| compound | system | method | remark | result |
|---|---|---|---|---|
| low-density a-InGaZnO₄ model with ρ = 4.75 g·cm⁻³ | In atom (bonded to 5 O; 3.52 Å from the defect) at an O vacancy (charge 0; the missing O was bonded to 2 In and 1 Ga; nearest metals In at 1.5 Å, Ga at 1.9 Å, Zn at 3.0 Å, In at 3.1 Å and Ga at 3.4 Å) | r2SCAN | such values missed their lab check, which had only other elements; a learned potential made the glass; includes a lasting rearrangement of the glass | ¹¹⁵In quadrupolar coupling constant C_Q -258 MHz; EFG tensor asymmetry 0.86 |
| In-Ga-Zn oxide (amorphous, 1:1:2 metal atomic ratio) | In atom (bonded to 6 O; 3.50 Å from the defect) at interstitial H (charge -1; as a hydroxyl; nearest metals Zn at 2.4 Å, Zn at 2.4 Å, Zn at 2.5 Å, Ga at 2.8 Å and In at 3.0 Å) | r2SCAN | such values missed their lab check, which had only other elements; a learned potential made the glass; it may ionize in a larger cell; metals trap two of the electrons, and in HSE06 such forms are almost never as stable as charge +1 | ¹¹⁵In quadrupolar coupling constant C_Q 253 MHz; EFG tensor asymmetry 0.65 |
| amorphous In-Ga-Zn oxide (In:Ga:Zn = 4:2:3) | In atom (bonded to 5 O; 3.09 Å from the defect) at an O vacancy (charge +2; the missing O was bonded to 2 In and 1 Zn; nearest metals Zn at 2.0 Å, In at 2.4 Å, In at 2.6 Å, In at 3.1 Å and Zn at 3.1 Å) | LAK on r2SCAN geometries | such values missed their lab check, which had only other elements; a learned potential made the glass | ¹¹⁵In quadrupolar coupling constant C_Q -212 MHz |
| In-Ga-Zn oxide (amorphous, 10:1:1 metal atomic ratio) | In atom (bonded to 6 O at 2.09 to 2.26 Å), defect-free, melt-quenched sample 3 | HSE06 on r2SCAN geometries | such values missed their lab check, which had only other elements; a learned potential made the glass | ¹¹⁵In quadrupolar coupling constant C_Q 157 MHz |
| In-Ga-Zn oxide (amorphous, 4:1:1 metal atomic ratio) | In atom (neighbours O at 2.08, 2.08, 2.10, 2.12 and 2.19 Å; nearest metal Ga at 3.01 Å; 2.25 Å from the defect) at an O vacancy (charge +2; the missing O was bonded to 3 In and 1 Zn; nearest metals In at 2.3 Å, In at 2.4 Å, In at 2.4 Å, Zn at 2.7 Å and Ga at 3.6 Å) | HSE06 on r2SCAN geometries | such values missed their lab check, which had only other elements; a learned potential made the glass; includes a lasting rearrangement of the glass | ¹¹⁵In quadrupolar coupling constant C_Q 243 MHz; EFG tensor asymmetry 0.53 |
| amorphous oxide of In and Zn in the atomic ratio 1:1 | In atom (bonded to 6 O; 3.94 Å from the defect) at an O vacancy holding one H (charge +1; as H on metal; the missing O was bonded to 1 In and 3 Zn; nearest metals Zn at 1.7 Å, In at 2.2 Å, Zn at 2.4 Å, Zn at 2.5 Å and In at 3.3 Å) | HSE06 on r2SCAN geometries | such values missed their lab check, which had only other elements; a learned potential made the glass; the sign means little, as η is near 1 | ¹¹⁵In quadrupolar coupling constant C_Q -124 MHz |
| In-Ga-Zn oxide (amorphous, 2:1:1 metal atomic ratio) | In atom (bonded to 5 O; 3.02 Å from the defect) at interstitial H (charge +1; as a hydroxyl; nearest metals Ga at 2.5 Å, Zn at 2.6 Å, In at 2.7 Å, Zn at 2.8 Å and In at 3.0 Å) | HSE06 on r2SCAN geometries | such values missed their lab check, which had only other elements; a learned potential made the glass; includes a lasting rearrangement of the glass | ¹¹⁵In quadrupolar coupling constant C_Q 209 MHz |
| In-Ga-Zn oxide (amorphous, 5:1:6 metal atomic ratio) | In atom (bonded to 6 O; to 5 O without the defect; 3.44 Å from the defect) at interstitial H (charge -1; as a hydroxyl; nearest metals Zn at 2.3 Å, Zn at 2.3 Å, Zn at 2.5 Å, In at 2.6 Å and Ga at 2.7 Å) | r2SCAN | such values missed their lab check, which had only other elements; a learned potential made the glass; it may ionize in a larger cell; metals trap two of the electrons, and in HSE06 such forms are almost never as stable as charge +1; includes a lasting rearrangement of the glass | ¹¹⁵In quadrupolar coupling constant C_Q -302 MHz; EFG tensor asymmetry 0.35 |
| amorphous oxide of In and Zn in the atomic ratio 1:2 | In atom (bonded to 6 O; 3.98 Å from the defect) at an O vacancy holding two H (charge 0; as two H on metals; the missing O was bonded to 2 In and 2 Zn; nearest metals Zn at 1.9 Å, In at 2.1 Å, In at 2.2 Å, Zn at 3.0 Å and Zn at 3.3 Å) | LAK on r2SCAN geometries | such values missed their lab check, which had only other elements; a learned potential made the glass | ¹¹⁵In quadrupolar coupling constant C_Q -56 MHz |
| amorphous oxide of In and Ga in the atomic ratio 3:1 | In atom (bonded to 5 O at 2.07 to 2.18 Å), defect-free, melt-quenched sample 3 | LAK on r2SCAN geometries | such values missed their lab check, which had only other elements; a learned potential made the glass | ¹¹⁵In quadrupolar coupling constant C_Q -206 MHz |
| amorphous oxide of In and Ga in the atomic ratio 1:5 | In atom (bonded to 6 O; 2.47 Å from the defect) at interstitial H (charge -1; as H on metal; nearest metals Ga at 1.6 Å, In at 2.5 Å, Ga at 3.0 Å, Ga at 3.2 Å and Ga at 3.5 Å) | HSE06 on r2SCAN geometries | such values missed their lab check, which had only other elements; a learned potential made the glass; usually not the lowest form at this charge | ¹¹⁵In quadrupolar coupling constant C_Q 117 MHz |
| In-Ga-Zn oxide (amorphous, 1:3:2 metal atomic ratio) | In atom (bonded to 5 O and 1 H; to 6 O without the defect; 2.03 Å from the defect) at an O vacancy holding two H (charge 0; as two H on metals; the missing O was bonded to 1 In, 1 Ga and 2 Zn; nearest metals Zn at 1.7 Å, Ga at 1.9 Å, Zn at 2.3 Å, In at 2.4 Å and Zn at 3.5 Å) | r2SCAN | such values missed their lab check, which had only other elements; a learned potential made the glass | ¹¹⁵In quadrupolar coupling constant C_Q 145 MHz; EFG tensor asymmetry 0.86 |